First-principles data

| Crystal | Case | Functional | Remark | Dissociation energy at 0 K [eV] |
|---|---|---|---|---|
| gas-phase dissociation NiCl2(NCMe)⁺ → NiCl(NCMe) + Cl⁺ | NCMe: acetonitrile | ωB97M-V//ωB97X-D3(BJ) | not checked against measurements; the double hybrid and the other functionals disagree; spin-contaminated | 6.48 |
| the gas-phase dissociation TiCl4(OH2)⁺ → TiCl4 + H2O⁺ | - | ωB97M-V//ωB97X-D3(BJ) | not checked against measurements | 2.74 |
| gas-phase dissociation TaCl4(acac)⁻ → TaCl3(acac) + Cl⁻ | acac: acetylacetonato | ωB97M-V//ωB97X-D3(BJ) | not checked against measurements | 2.51 |
| LaCl$_{3}$⁺ formation via neutral loss of H$_{2}$O from LaCl$_{3}$(OH$_{2}$)⁺ in the gas phase | - | ωB97M-V//ωB97X-D3(BJ) | not checked against measurements | 1.36 |